With r2SCAN + transition-state theory with r2SCAN vibrations, we obtain for IrSi (Pnma) (off-stoichiometric, +0.2 at.% Si) (remark: this method missed its lab check on diffusion in compounds; the perfect crystal would probably distort at 0 K; a lower path may exist; the crystal distorts easily, so it may depend on the cell; may not be converged with the cell's size) an Arrhenius activation energy of the b-axis net-transport diffusion coefficient (not the tracer one) of Ir at 300 °C of 2.53 eV, a log10 D_Ir (cm²/s) at 100 °C, ∥ b, net transport, not tracer of -40.8, a log10 D_Ir (cm²/s) at 300 °C, ∥ b, net transport, not tracer of -28.8, a log10 D_Ir (cm²/s) at 400 °C, ∥ b, net transport, not tracer of -25.5, a D0,b(Ir), net-transport diffusion coefficient, not tracer of 3e-07 cm²/s and a b-axis diffusion activation volume of Ir for net transport, not tracer diffusion of 1.10 atomic volumes.